Computed values

Task: estimate the DFT (PBEsol) result for the O_N defect in ScZrN2 in R-3m (1 in 14).
Answer: substitution energy E_sub -1.89 eV

Q: What does DFT (PBEsol) give for the Au_Mn defect in thortveitite-type manganese(II) pyrophosphate in C2/m (1 in 8) (remark: not the ground state)?
A: The substitution energy E_sub is 3.60 eV.

Task: estimate the N12 result for the Cd_Ag defect (site 2 of 2) in Ag3SnSe4 in I-42m (1 in 12).
Answer: substitution energy E_sub -1.29 eV

Task: estimate the MACE-MPA-0 (machine-learned potential) result for Zn substituting for Ag in CrAg3Se4 in P-43m (1 in 12).
Answer: substitution energy E_sub -1.04 eV